First-principles data

formula & case & theory & remark & result \\
\hline
hydroxylated anatase TiO2(001), with 4.7 terminal OH per nm² & N atom (bonded to 3 Si, and to Ti of the surface) of intact adsorbed trisilylamine, coverage 0.78 per nm² & r2SCAN+rVV10 & the real surface's full reconstruction is left out & shortest bond length N-Si 1.76 Å; longest bond length N-Si 1.91 Å; bond length N-Ti (to the surface) 2.26 Å; height above the adsorbate-free surface's top heavy atom 0.7 Å \\
clean β-Si$_{3}$N$_{4}$(10$\bar{1}$0) surface & surface N atom (bonded to 2 Si, and to Si of the adsorbate; level with the adsorbate-free surface's top heavy atom) beside reacted SiMe3Cl (split into C3H9Si (on N) and Cl (on Si)), θ = 0.76 nm⁻² & r2SCAN+rVV10 & other products may be lower & shortest bond length N-Si 1.70 Å; longest bond length N-Si 1.72 Å; bond length N-Si (to the adsorbate) 1.80 Å \\